At the optB88-vdW level, tetragonal Fe13Co2Pt (P4/mmm, No. 123) (remark: doubtful: it includes the strain energy of another functional's geometry) shows an E_f of -0.02 eV atom⁻¹.
At the r²SCAN+rVV10 level, NbO2I (Pnma) shows a calculated lowest direct bandgap of 1.288 eV.
At the DFT (LDA) level, Se_S (site 4 of 5) in triclinic Ge4Sb4S5Te5 (P1, No. 1) (1 in 10) (remark: doubtful: it includes the strain energy of another functional's geometry) shows a substitutional energy of 0.12 eV.
At the DFT-HSE06 level, monoclinic TlHfSe2Cl (P2_1/m, No. 11) shows an E_f of -1.36 eV atom⁻¹.
According to rVV10, I_Te in monoclinic Hf3TiSe6Te2 (P2/m, No. 10) (1 in 4) has a density of states within about 0.4 eV of the Fermi energy of 0.391 states/eV per atom.
At the DFT (LDA) level, monoclinic Ga10Al6PSe13S2 (Pm, No. 6) (close pair) (remark: doubtful: it includes the strain energy of another functional's geometry) shows an energy of the pair relative to the two isolated defects of -0.300 eV.
At the DFT-HSE06 level, a freestanding sheet of Sn3CuO4 shows a density of states within about 0.4 eV of the Fermi energy of 0.085 states/eV per atom.
At the DFT-PBEsol level, Va_Sn^× in triclinic Sn2Si5CGe6 (P1, No. 1) (42-atom cell, from the pure elements) (remark: doubtful) shows a formation enthalpy of 2.79 eV.
According to DFT-r2SCAN, Hf_Sc in tetragonal ScRhPt2 (P4/mmm, No. 123) (1 in 8) has a cell length a of 3.926 Å, a cell length c of 4.003 Å, a ⟨d⟩ from the doped site to its 12 NNs of 2.793 Å and a volume change per atom of 0.202 %.
According to DFT-r2SCAN, P_Se (next to 1 Ge, 3 Li and 2 Zr) in monoclinic Li2GeZrSe4 (P2/m, No. 10) (1 in 16) has a substitutional energy of 1.42 eV.
At the DFT-HSE06 level, a (010)-oriented surface of monoclinic Mg2AgInS4 (Cm, No. 8) (10.1 Å film) shows a valence band maximum below the vacuum level of 6.18 eV.
According to DFT-HSE06, Va_Ni^× (next to 4 In and 8 Ni) in tetragonal TaNi6In (P4/mmm, No. 123) (32-atom cell, from the pure elements) (remark: doubtful: it includes the strain energy of another functional's geometry) has a formation enthalpy of 0.94 eV.
According to r²SCAN+rVV10, Re_Mn in tetragonal MnAg3Se4 (I-42m, No. 121) (1 in 4) has a density of states within about 0.4 eV of the Fermi energy of 0.452 states/eV per atom, a spin polarization ratio near the Fermi energy of 45.53 %, a total magnetic moment per cell of 8.133 Bohr magnetons and a maximum atom-resolved spin moment of 3.748 Bohr magnetons.
In experiments on InSe (R3m), the band gap is 1.32 eV (rhombohedral, indirect). At the DD-RSH-CAM level, rhombohedral InSe shows a calculated max. energy gap near EF of 1.371 eV and a calculated occupied-unoccupied gap of 1.371 eV.
At the MS1 level, a (001) film of TiGe (about 9 Å thick) shows a calculated energy gap of 0.00 eV.
At the DFT-PBEsol level, a (010)-oriented surface of monoclinic RbLiCd3O4 (Cm, No. 8) (5.5 Å film) shows an electron affinity (EA) of 3.74 eV.